DFT results

tetragonal CuGaS4Zn2 (I-4, tetragonal) was studied in DFT-HSE06, where its calculated E_g equals 2.46 eV.